First-principles data

Formula & Space group & System & Theory & Remark & Hole mass (harmonic mean over directions) [m_e] \\
\hline
α-MgSO$_{4}$ & - & strained +1.8% in shear between [010] and [100] & PBE+D3(BJ) & doubtful & 1.894 \\
NaLiAs2Se4 & Cm & -1% uniaxial strain along [010] & PBEsol & doubtful & 0.408 \\